Computed values

Compound	System	Method	Result
O-precovered Ru(0001) (5.9 O per nm²) with adsorbed NH$_{2}$NH	1.02 nm² cell	rev-vdW-DF2	shortest bond from adsorbate N to surface Ru 2.08 Å; N-H bond length within the adsorbate 1.03 Å; N-N bond length within the adsorbate 1.45 Å
N$_{2}$ adsorbed at the bare (110) facet of RuAl	coverage 1.00 per nm², intact	rev-vdW-DF2	shortest bond from adsorbate N to surface Ru 1.97 Å